We ran SevenNet-0+D3(BJ) (machine-learned potential) on Li$_{2}$RhScO$_{4}$ (space group P-3m1) (pressure: 2.5 GPa) and found that its volume per atom is 12.1 Å³/atom.
When WMoO4 (space group P-6m2) (-3% biaxial strain in the (0001) plane, other dimensions held) is calculated with optB88-vdW, the direction-averaged hole mass m$_{h}$ (harmonic mean) is 0.510 m0, the E$_{strain}$ is 46.68 meV atom⁻¹ and the mean in-plane normal stress in the tension-positive convention is -23.26 GPa.
When Pb2AsTaO6 (space group Amm2) (on the lattice of Pb2SbTaO6) is calculated with DFT-LDA, the effective mass of electrons is 0.59 m0.
We ran r²SCAN on Pb$_{2}$HfSnO$_{6}$ (space group I4mm) (same cell size and shape as Pb$_{2}$HfTiO$_{6}$) and found that its effective mass of electrons is 0.32 m0.